First-principles data

[LDA] NaCuSe [Cmme], point defect Vac_{Na}^0, in-plane strain: +0.8% biaxial, plane: (110), cell size: 24 atoms, μ_i = μ_i(pure element) (remark: doubtful: it includes the strain energy of another functional's geometry): E_form = 1.57 eV